DFT results

| Formula | Space group | System | Theory | Calculated band gap E_g [eV] |
|---|---|---|---|---|
| Zn4WO7 | F-43m, cubic | (111)-plane biaxial strain: -2% | HSE06@PBE | 4.67 |